At the r2SCAN level, a (210) slab of cubic Si (silicon) (Fd-3m, #227) (slab t = 18.2 Å, (1×1) relaxed, layer spacing at cut d = 0.61 Å) (remark: on a k-mesh that may miss the band edges) shows a computed electronic gap of the slab including its surface bands of 0.28 eV.